Calculated properties

* ruthenium silicide (Ru₂Si) (Pnma, #62), 0.2 at.% Ru-rich: r²SCAN + dilute-defect thermodynamics (remark: this method missed its lab check on diffusion in compounds; a lower path may exist) total effective activation energy Qb for diffusion parallel to the b axis by the Ru antisite/vacancy defect pair at 300 °C, sum of formation and migration terms 5.06 eV, total effective activation energy Qb for diffusion parallel to the b axis by the Si antisite/vacancy defect pair at 300 °C, sum of formation and migration terms 4.95 eV, Q_eff for b-axis diffusion via divacancies at 300 °C, E_f + Em 5.16 eV, sum of effective formation and migration energies for Si interstitial diffusion along b at 300 °C 4.48 eV